DFT results

At the optB86b-vdW on r2SCAN geometries level, vacancy-mediated migration of Nb in trigonal Al3Ni2 in P-3m1 (on Al's site, paired with a vacancy of Al, rich limits set by the pure elements or spontaneous vacancies, ignoring other compounds) (remark: the same calculation in r2SCAN missed its lab check; a structure wasn't relaxed in its final electronic state; an upper bound; diffusion in real samples may be far faster) shows an activation energy of diffusion with equilibrium vacancies (Ni-rich) of 2.34 eV and an activation energy of diffusion with equilibrium vacancies (Al-rich) of 3.37 eV.
According to r2SCAN, In migration by the vacancy mechanism in NbC in Fm-3m (on Nb's site, paired with a vacancy of Nb, rich limits set by the pure elements or spontaneous vacancies, ignoring other compounds) (remark: this method missed its lab check; an upper bound; diffusion in real samples may be far faster) has an activation energy of diffusion with equilibrium vacancies (Nb-rich) of 7.16 eV and an activation energy of diffusion with equilibrium vacancies (C-rich) of 7.10 eV.
According to r2SCAN, vacancy-mediated migration of vanadium in cubic Al2Pt in Fm-3m (on Al's site, paired with a vacancy of Al, rich limits set by the pure elements or spontaneous vacancies, ignoring other compounds) (remark: this method missed its lab check; diffusion in real samples may be far faster) has an activation energy of diffusion with equilibrium vacancies (Pt-rich) of 2.10 eV and an activation energy of diffusion with equilibrium vacancies (Al-rich) of 3.55 eV.
At the optB86b-vdW on r2SCAN geometries level, vacancy-mediated migration of Cd in cubic ZrC in Fm-3m (on Zr's site, paired with a vacancy of Zr, rich limits set by the pure elements or spontaneous vacancies, ignoring other compounds) (remark: the same calculation in r2SCAN missed its lab check; an upper bound; a lower path may be missing; diffusion in real samples may be far faster) shows an activation energy of diffusion with equilibrium vacancies (Zr-rich) of 9.46 eV and an activation energy of diffusion with equilibrium vacancies (C-rich) of 8.27 eV.
At the PBEsol on r2SCAN geometries level, vacancy-mediated migration of Y in orthorhombic IrSi in Pnma (on Ir's site, paired with a vacancy of Ir, axes b < a < c, rich limits set by the pure elements or spontaneous vacancies, ignoring other compounds) (remark: the same calculation in r2SCAN missed its lab check; the whole cell distorts, so it may depend on the cell's size; an upper bound; diffusion in real samples may be far faster) shows an activation energy of diffusion with equilibrium vacancies (Ir-rich) of 3.58 eV and an activation energy of diffusion with equilibrium vacancies (Si-rich) of 2.12 eV.